DFT-PBEsol run on ordered Hg0.5Zn0.5Se0.5Te0.5 [No. 1], P1 ordering, 58% unlike pairs finished: enthalpy of formation = -0.35 eV/atom
DFT-PBEsol run on W6Nb7O30 [No. 143] finished: enthalpy of formation = -2.31 eV/atom
r2SCAN+rVV10 run on Ca6Zn2N [Fm-3m] (remark: doubtful: it includes the strain energy of another functional's geometry) finished: enthalpy of formation = -0.38 eV/atom
MS-B86bl run on C23H12F3NO6Te4 [No. 2] (remark: doubtful: it includes the strain energy of another functional's geometry) finished: enthalpy of formation = -0.20 eV/atom